First-principles data

diffusion of the pair of substitutional B and a vacancy on Si sites along the (011) twin boundary in C54 TiSi2 (with a the shortest axis and c the longest) was studied in GGA-PBEsol (remark: not checked against measurements), where its point-defect segregation energy from bulk TiSi2 (negative if exothermic) equals -0.57 eV.